DFT results

Crystal; Symmetry; Functional; Result
Hf2Ti4Al3N3; C2/c; r2SCAN meta-GGA; "nearest-neighbour Ti–N distance 2.07 Å; nearest-neighbour Hf–N distance 2.25 Å; nearest-neighbour Al–Al distance 2.72 Å"
Cu2HfCl6; C2/c; r²SCAN+rVV10; "nearest-neighbour Cu–Cl distance 2.13 Å; nearest-neighbour Hf–Cl distance 2.31 Å"
Co2AuTa4Se12; C2/m; r²SCAN+rVV10; "nearest-neighbour Co–Se distance 2.36 Å; nearest-neighbour Au–Se distance 2.50 Å; nearest-neighbour Ta–Se distance 2.50 Å"
CaLaAl4; F-43m; r2SCAN meta-GGA; "nearest-neighbour Al–Al distance 2.84 Å; nearest-neighbour Ca–Al distance 3.34 Å; nearest-neighbour La–Al distance 3.34 Å"
Rb2LiUS4; P2/m; r²SCAN+rVV10; "nearest-neighbour U–S distance 2.53 Å; nearest-neighbour Li–S distance 2.68 Å; nearest-neighbour Rb–S distance 3.24 Å"
K2CuVTe4; Fddd; r²SCAN+rVV10; "nearest-neighbour V–Te distance 2.51 Å; nearest-neighbour Cu–Te distance 2.58 Å; nearest-neighbour K–Te distance 3.57 Å"
CaSn5Br12; C2/m; r²SCAN+rVV10; "nearest-neighbour Ca–Br distance 2.90 Å; nearest-neighbour Sn–Br distance 2.99 Å"
Eu2BrClF2; P4mm; r2SCAN meta-GGA; "nearest-neighbour Eu–F distance 2.49 Å; nearest-neighbour Eu–Cl distance 3.10 Å; nearest-neighbour Eu–Br distance 3.16 Å"